DFT (r2SCAN) run on Ca8IrPt2 (Cm) finished: principal EFG component Vzz at the Ir site = -6.44 ×10²¹ V/m², electric field gradient asymmetry η at the iridium nucleus = 0.97, Ir NQCC (absolute value) = 127 MHz, highest pure quadrupole resonance frequency of iridium = 72.7 MHz, principal EFG component Vzz at the Pt site = -14.8 ×10²¹ V/m², electric field gradient asymmetry η at the platinum nucleus = 0.29
r²SCAN with HSE06 band edges run on scheelite-type KTcO4 (I41/a), Ba on K's site, in the growth that favours it most (remark: further charges may be stable; Its formation energy is below zero at every Fermi level, so either the crystal takes up this defect in bulk, or a competing phase that would limit it isn't listed) finished: defect formation energy ΔHD,q (q = 0, EF = EV) = -0.59 eV